cristobalite-type aluminum orthophosphate [I-4] by r2SCAN meta-GGA => lowest optical phonon at the zone centre (negative if imaginary) 123.5 cm⁻¹
tetragonal CdZn5Ni4Pd2 [I4/mmm] by r2SCAN+rVV10 => energy of formation -0.29 eV per atom
PdIn2 [P4/nmm] by DFT-LDA => density of states within about 0.2 eV of the Fermi level 0.279 states/eV per atom
monoclinic AuAgS2 [C2/m], +2% [100] uniaxial strain, lateral dimensions fixed by r2SCAN-L => density of states within about 0.2 eV of the Fermi level 0.098 states/eV per atom